First-principles data

CoSbSe<sub>4</sub> [C2/m] / rVV10 / density 5.916 g/cm³ / mean distance to the nearest neighbour 2.497 Å / lattice constant a 11.54 Å / lattice constant b 3.751 Å / lattice constant c 6.538 Å / β of the conventional cell 100.1 °
C<sub>6</sub>H<sub>4</sub>BrNO [P2<sub>1</sub>/c], P = 4 GPa / rVV10 / theoretical band gap 2.31 eV
K<sub>2</sub>TeBrCl<sub>5</sub> [I4mm] / DFT (r2SCAN) / lattice constant a 7.234 Å / lattice constant c 10.40 Å / density 2.824 g/cm³ / mean distance to the nearest neighbour 2.800 Å / shortest distance from Br to its first shell of neighbours 2.692 Å / longest distance from Br to its first shell of neighbours 2.692 Å
ordered Ta<sub>2</sub>Se<sub>0.25</sub>S<sub>0.75</sub> [I4mm], P = 3 GPa / r2SCAN+D3(BJ) / reflectance at 589 nm 53.93 % / refractive index at 589 nm 2.749 / extinction coefficient at 589 nm 3.133 / refractive index at 193 nm 2.165 / extinction coefficient at 193 nm 2.624
MgCd<sub>2</sub>Sc<sub>6</sub>Al<sub>3</sub> [C2/m] / DFT-PBEsol / bulk modulus 75 GPa
C7H7Cl2CuN7 [P-1], at 3 GPa / DFT (LDA) / net moment 0.04 μB/atom
Cs<sub>2</sub>CuBrCl<sub>6</sub> [I4/mmm], shear strain of +4.5% between the [001] and [100] directions / DFT (LDA) / theoretical band gap 0.65 eV
PtNi [Pmmn] / SevenNet-l3i5 (machine-learned potential) / shear modulus (Hill average) 61.35 GPa / Young's modulus (Hill average) 166.4 GPa / Poisson's ratio (Hill average) 0.356 / longitudinal speed of sound in a polycrystal 4.164 km/s / transverse speed of sound in a polycrystal 1.969 km/s / elastic Debye temperature 278.3 K
Nb<sub>2</sub>TaAl [P4/mmm] / WC / elastic Debye temperature 345.2 K
WReSeS<sub>3</sub>, freestanding sheet, uniaxial Δa/a<sub>0</sub> = +2%, with a the shortest lattice vector / DFT (LDA) / density of states within about 0.2 eV of the Fermi level 0.572 states/eV per atom
C<sub>6</sub>Br<sub>6</sub> [P2<sub>1</sub>/c] / HSE06+D3 / volume 23.1 Å³/atom
Mg<sub>2</sub>Mn<sub>2</sub>S<sub>3</sub>Te [R3m] / MACE-MPA-0+D3(BJ) (machine-learned potential) / lowest optical phonon at the zone centre (negative if imaginary) 25.85 cm⁻¹
VZrS<sub>2</sub>Se<sub>2</sub> [C2/m] / rev-vdW-DF2 / density of states within about 0.2 eV of the Fermi level 0.543 states/eV per atom / spin polarisation near the Fermi level 75.60 % / largest spin moment on one atom 1.037 μB
VW [Pm-3m] / DFT-PBEsol / energy of formation -0.08 eV/atom
CdAl<sub>4</sub>P<sub>4</sub>S [R3m] / PBE0-1/3 / theoretical smallest direct gap 4.539 eV
CaLaY<sub>2</sub>Te<sub>4</sub> [P2/m], +1.6% axial strain in the [001] direction / DFT (r2SCAN) / longest distance from Y to its first shell of neighbours 3.148 Å / mean transverse strain -0.570 %
Fe4Pt [I4/m] / WC / volume 12.3 Å³/atom
Mn<sub>2</sub>FePtPd<sub>2</sub> [P4mm] / WC (remark: not the ground state) / net moment 2.02 μB/atom
ZrSiS [P4/nmm], -1% biaxial strain in the (110) plane / DFT (r2SCAN) / lowest optical phonon at the zone centre (negative if imaginary) 133.0 cm⁻¹
Ni7Ga [I4/mmm], on the lattice of Fe7Ga / DFT (r2SCAN) (remark: doubtful) / elastic constant C11 234.6 GPa / elastic constant C12 3.38 GPa / elastic constant C13 139.9 GPa / elastic constant C33 102.1 GPa / elastic constant C44 105.9 GPa
In<sub>6</sub>Al<sub>2</sub>O [Fm-3m], in the unit cell of Sc<sub>6</sub>Al<sub>2</sub>O / DFT (r2SCAN) (remark: doubtful) / density of states within about 0.2 eV of the Fermi level 0.383 states/eV per atom
Ni<sub>2</sub>Cu<sub>7</sub> [Immm] / DFT (r2SCAN) / lowest optical phonon at the zone centre (negative if imaginary) 56.46 cm⁻¹
Au<sub>2</sub>CdGeTe<sub>4</sub> [I-42m] / GAM / density of states within about 0.2 eV of the Fermi level 0.113 states/eV per atom
V<sub>2</sub>CuAl<sub>2</sub>Ga [I4/mmm] / DFT-PBEsol / volume 13.5 Å³/atom